First-principles data

PBE+D3(BJ) run on TaMoS4 (space group P-6m2, no. 187), under biaxial strain of +3% in the (0001) plane finished: cell parameter a = 3.324 angstrom, c = 11.91 angstrom, density = 5.902 g/cc, mean nearest-neighbour (NN) spacing = 2.457 angstrom, min. Ta–1NN distance = 2.472 angstrom, distance from Ta to its farthest first-shell neighbor = 2.472 angstrom
DFT (LDA) run on Ge3Si3N8 (space group C2), +1.2% uniaxial strain along [001] finished: cell parameter a = 9.351 angstrom, length of lattice vector b = 6.574 angstrom, c = 6.622 angstrom, density = 4.776 g/cc, mean nearest-neighbour (NN) spacing = 1.757 angstrom, min. Si–1NN distance = 1.727 angstrom
r2SCAN+D3(BJ) run on ZnSn3O4 (space group Pmm2, no. 25), under an applied pressure of 4.5 GPa finished: cell parameter a = 3.712 angstrom, length of lattice vector b = 7.522 angstrom, c = 4.376 angstrom, density = 6.598 g/cc, mean nearest-neighbour (NN) spacing = 2.088 angstrom, mean distance between the zinc site and the 4 closest atoms = 2.001 angstrom
DFT-PBEsol run on rock-salt InSb (space group Fm-3m, no. 225), [111] axis strained uniaxially by -0.5% finished: cell parameter a = 6.038 angstrom, density = 7.137 g/cc, mean nearest-neighbour (NN) spacing = 3.019 angstrom, min. In–1NN distance = 3.019 angstrom, distance from In to its farthest first-shell neighbor = 3.019 angstrom, ⟨ε⊥⟩ = 0.240 % [observed: unstrained InSb (zincblende, F-43m): density = 5774 kg/m³ (300 K)]
PBE+D3(BJ) run on MoReSe4 (space group P-6m2), at 1.5 GPa finished: cell parameter a = 3.232 angstrom, c = 12.47 angstrom, density = 8.800 g/cc, mean nearest-neighbour (NN) spacing = 2.520 angstrom, min. Re–1NN distance = 2.523 angstrom, distance from Re to its farthest first-shell neighbor = 2.523 angstrom
DFT-PBEsol run on HfGeSi4O12 (space group C2, no. 5), under an applied pressure of 3 GPa finished: cell parameter a = 8.847 angstrom, length of lattice vector b = 4.719 angstrom, c = 11.02 angstrom, density = 4.010 g/cc, mean nearest-neighbour (NN) spacing = 1.655 angstrom, min. O–1NN distance = 1.620 angstrom
DFT-PBE run on InPb (space group R-3m) finished: cell parameter a = 3.502 angstrom, c = 16.94 angstrom, density = 8.918 g/cc, mean nearest-neighbour (NN) spacing = 3.473 angstrom
DFT (LDA) run on PdPtCo2O4 (space group C2/m, no. 12), under biaxial strain of +2% in the (010) plane finished: cell parameter a = 12.05 angstrom, length of lattice vector b = 2.738 angstrom, c = 4.910 angstrom, density = 10.01 g/cc, mean nearest-neighbour (NN) spacing = 1.907 angstrom, min. Co–1NN distance = 1.869 angstrom